Simulation summary

Bi3Mg3Ga2 (No. 69) | BEEF-vdW (remark: doubtful: the cell and its end members may not have kept one structure) | formation energy referenced to the Pm-3m phases of GaBi3 and GaMg3: -36.42 meV per atom